At the r²SCAN level, the fluorite-type titanium dihydride (111) surface (film 7.7 angstroms in thickness) shows a density of states within about 0.2 eV of the Fermi level of 0.647 states/eV per atom.

According to r2SCAN+rVV10, the trigonal PtNiAl3 (11-20) surface in P3m1 (film 6.2 angstroms in thickness) has a density of states within about 0.2 eV of the Fermi level of 0.359 states/eV per atom.

At the GGA-PBE level, the monoclinic Nb3Mo4 (110) surface in C2/m (film 9.2 angstroms in thickness) shows a density of states within about 0.2 eV of the Fermi level of 1.029 states/eV per atom.

According to RPBE, the orthorhombic Fe2CoCu (110) surface in Pmmm (film 8.0 angstroms in thickness) has a density of states within about 0.2 eV of the Fermi level of 0.987 states/eV per atom, a spin polarisation near the Fermi level of -47.31 % and a largest spin moment on one atom of 2.616 μB.

At the GGA-PBE level, a sheet of TaSn2S5Se in Cm (1 layer) shows a density of states within about 0.2 eV of the Fermi level of 0.209 states/eV per atom.

According to GGA-PBE, D019 Ti3Sn in P63/mmc has a density of states within about 0.2 eV of the Fermi level of 1.079 states/eV per atom.

According to GGA-PBE, the monoclinic IrPtSi2 (001) surface in P21/m (film 12.2 angstroms in thickness) has a density of states within about 0.2 eV of the Fermi level of 0.305 states/eV per atom.

At the r²SCAN level, zinc-blende indium bismuthide (remark: doubtful) shows a density of states within about 0.2 eV of the Fermi level of 0.063 states/eV per atom.

At the GGA-PBEsol level, the tetragonal NiRu (110) surface in P4/mmm (film 5.4 angstroms in thickness) (remark: doubtful) shows a density of states within about 0.2 eV of the Fermi level of 1.611 states/eV per atom.

At the GGA-PBEsol level, a slab model of the (0001) surface of iron (≈10 Å thick, Fe → Ni substitution at the outermost Fe sites) (remark: doubtful) shows a density of states within about 0.2 eV of the Fermi level of 1.491 states/eV per atom, a spin polarisation near the Fermi level of -17.56 % and a largest spin moment on one atom of 1.375 μB.

At the LDA level, the tetragonal MnAu4 (110) surface in I4/m (film 9.1 angstroms in thickness) shows a density of states within about 0.2 eV of the Fermi level of 0.403 states/eV per atom, a spin polarisation near the Fermi level of -24.18 % and a largest spin moment on one atom of 3.937 μB.

At the GGA-PBE level, rutile VO2 in P42/mnm shows a density of states within about 0.2 eV of the Fermi level of 0.509 states/eV per atom, a spin polarisation near the Fermi level of 96.30 % and a largest spin moment on one atom of 0.833 μB.

According to GGA-PBEsol, the orthorhombic CrCoCu (100) surface in Imm2 (film 5.0 angstroms in thickness) (remark: doubtful) has a density of states within about 0.2 eV of the Fermi level of 1.082 states/eV per atom.

According to GGA-PBE, the monoclinic TiGeSi (001) surface in C2/c (film 6.5 angstroms in thickness) has a density of states within about 0.2 eV of the Fermi level of 0.981 states/eV per atom.

At the r²SCAN level, the (010) surface of TaNbAsP in Imm2 (5.1 Å film) shows a density of states within about 0.2 eV of the Fermi level of 0.806 states/eV per atom.

At the r2SCAN+rVV10 level, a 2D slab of monoclinic TaWS2Te2 in Cm (1-layer) shows a density of states within about 0.2 eV of the Fermi level of 0.546 states/eV per atom.

At the rVV10 level, a sheet of InGaNSb in Cm (2 layers) shows a density of states within about 0.2 eV of the Fermi level of 0.255 states/eV per atom.

At the GGA-PBE level, a 2D slab of monoclinic MoReS4 in Cm (1-layer) shows a density of states within about 0.2 eV of the Fermi level of 0.521 states/eV per atom.

At the LDA level, a (0001) film of Co (about 10 Å thick, with Ni for the outermost Co) shows a density of states within about 0.2 eV of the Fermi level of 1.220 states/eV per atom, a spin polarisation near the Fermi level of -71.11 % and a largest spin moment on one atom of 1.577 μB.

According to RPBE, the rock-salt scandium antimonide (001) surface (film 8.8 angstroms in thickness) has a density of states within about 0.2 eV of the Fermi level of 0.173 states/eV per atom.

According to LDA, trigonal InGaO2 in P3m1 (remark: doubtful) has a density of states within about 0.2 eV of the Fermi level of 0.119 states/eV per atom.

At the GGA-PBE level, a slab model of the (110) surface of TaNb3 (≈12 Å thick, Nb → Au substitution at the outermost Nb sites) shows a density of states within about 0.2 eV of the Fermi level of 1.038 states/eV per atom.

According to GGA-PBE, trigonal Nb2CN in P-3m1 has a density of states within about 0.2 eV of the Fermi level of 0.423 states/eV per atom and a mean Fermi velocity of 4.570 10⁵ m/s.

At the PBEsol+D3(BJ) level, the fcc gold (111) surface (film 14.1 angstroms in thickness) shows a density of states within about 0.2 eV of the Fermi level of 0.293 states/eV per atom.